## Co substituting for Cu at the Σ5 (310)[001] symmetric tilt grain boundary in θ-CuAl2, 0.91 nm² per solute atom
r2SCAN results
remark: not checked against measurements
minimum segregation energy over all sites, relative to a substitutional site in bulk CuAl2 (negative if bound): -0.09 eV